amorphous-phase Al2O3, θ(F) = 7.2 nm⁻², reaction Al(NMe2)* + F* + Ga(NMe2)3(g) → Al(NMe2)2* + GaF(NMe2)2(g) at a top Al atom (originally bonded to 2 O and 2 F), cell area 1.11 nm² by r2SCAN+rVV10 (remark: not checked against measurements; a state may be metastable; one patch of a glass that a learned potential made; the surface is metastable, as it has a lower form) → reaction energy of the ligand's uptake 0.53 eV
β-ZrF4 (-111) surface, reaction Zr* + F* + Ga(NMe2)3(g) → Zr(NMe2)* + GaF(NMe2)2(g) at a top Zr atom (originally bonded to 6 F), cell area 1.80 nm² by ωB97M-V//r2SCAN+rVV10 (remark: not checked against measurements) → reaction energy of the ligand's uptake 0.12 eV
fivefold-coordinated site on the α-AlF3 (01-12) surface, reaction Al(acac)* + F* + Sn(acac)2(g) → Al(acac)2* + SnF(acac)(g) at a top Al atom (originally bonded to 5 F), cell area 1.92 nm² by rev-vdW-DF2//r2SCAN+rVV10 (remark: not checked against measurements; a state may be metastable) → reaction energy of the ligand's uptake 0.21 eV
(100)-oriented HfF4 surface, reaction Hf* + PEt3(g) → Hf(PEt3)* at a top Hf atom (originally bonded to 6 F), cell area 1.52 nm² by ωB97M-V//r2SCAN+rVV10 (remark: not checked against measurements) → reaction energy of the ligand's uptake -2.00 eV
β-ZrF4(100) bearing one additional ZrF4 unit, reaction Zr(CH3)* + F* + Al(CH3)3(g) → Zr(CH3)2* + AlF(CH3)2(g) at the added Zr atom (originally bonded to 6 F), cell area 1.54 nm² by HSE06-D3(BJ)//r2SCAN+rVV10 (remark: not checked against measurements) → reaction energy of the ligand's uptake 0.41 eV
fluorinated β-Ga2O3(010) with 11.6×10¹⁴ F/cm², reaction Ga(CH3COO)2* + F* + CH3COOH(g) → Ga(CH3COO)3* + HF(g) at a top Ga atom (originally bonded to 3 F and 2 O), cell area 1.37 nm² by rev-vdW-DF2//r2SCAN+rVV10 (remark: not checked against measurements; a state may be metastable; the surface is metastable, as it has a lower form) → reaction energy of the ligand's uptake 0.35 eV
amorphous-phase HfO2, θ(F) = 6.7 nm⁻², reaction HfH* + F* + SiH4(g) → HfH2* + SiH3F(g) at a top Hf atom (originally bonded to 5 F and 1 O), cell area 1.19 nm² by r2SCAN+rVV10 (remark: not checked against measurements; one patch of a glass that a learned potential made; the surface is metastable, as it has a lower form) → reaction energy of the ligand's uptake 0.95 eV
clean Sc2O3(111) surface of the bixbyite phase, reaction Sc* + HCOOH(g) → Sc(HCOO)* + H* (on O) at a top Sc atom (originally bonded to 5 O), cell area 1.67 nm² by rev-vdW-DF2//r2SCAN+rVV10 (remark: not checked against measurements; a state may be metastable) → reaction energy of the ligand's uptake -2.09 eV
amorphous-phase SiO2, θ(F) = 4.1 nm⁻², reaction Si* + F* + HCl(g) → SiCl* + HF(g) at a top Si atom (originally bonded to 3 O and 1 F), cell area 1.45 nm² by ωB97M-V//r2SCAN+rVV10 (remark: not checked against measurements; one patch of a glass that a learned potential made) → reaction energy of the ligand's uptake 0.54 eV
F-covered monoclinic HfO2(-111), 18.3 F atoms/nm², reaction HfBr* + F* + SiBr4(g) → HfBr2* + SiFBr3(g) at a top Hf atom (originally bonded to already come out onto the surface, 6.3 Å from its site, and has 6 F), surface: rebuilt, cell area: 1.31 nm² by r2SCAN+rVV10 (remark: not checked against measurements; the surface has many rebuilt forms, and lower ones may exist; the surface is metastable, as it has a lower form) → reaction energy of the ligand's uptake -0.28 eV
(10-14)-oriented CoCl2 surface, reaction Co* + NH3(g) → Co(NH3)* at a top Co atom (originally bonded to 5 Cl), cell area 1.49 nm² by ωB97M-V//r2SCAN+rVV10 (remark: not checked against measurements) → reaction energy of the ligand's uptake -1.14 eV
(001)-oriented CuCl2 surface, reaction Cu(NMe3)* + NMe3(g) → Cu(NMe3)2* at a top Cu atom (originally bonded to 4 Cl), cell area 1.67 nm² by HSE06-D3(BJ)//r2SCAN+rVV10 (remark: not checked against measurements; a lower magnetic state may exist; a state may be metastable; its electronic state is in doubt) → reaction energy of the ligand's uptake -0.03 eV